First-principles data

We ran ωB97X-D3(BJ) on the transition structure for gas-phase silyl-group transfer between WBr5 and SiH2Cl2 to form W(SiHCl2)Br4 and HBr (reaction path with spin multiplicity 2) and found that its magnitude of the imaginary frequency is 199 cm-1, its total Hirshfeld charge on the first reactant's atoms is 0.02 e and its net spin population on the first reactant's atoms is 1.03.